otherwise H-covered Si(110), band of the bend of GeH bonded to three Si (2 modes per cell) at the reacting site before the step Cl* + H* → HCl(g) (at two bonded surface atoms (Si-Cl and Ge-H)), 1.3 nm² cell by r2SCAN+rVV10 => intensity-weighted band centre (harmonic) 583 cm^-1, ω_harm (D in place of H) 423 cm^-1
the gas-phase dissociation TaCl3Br → TaCl3 + Br by r2SCAN-D4//ωB97X-D3(BJ) (remark: not checked against measurements; a ground state's spin is unsure) => BDE(0 K) 3.80 eV